We ran r²SCAN+rVV10 on initially bare Rh(111), after adsorbing 8.0 S per nm² (0.75 nm² cell) (remark: r2SCAN+rVV10's magnetism here may be an artefact) and found that its N_broken (back bonds, per cell) is 0.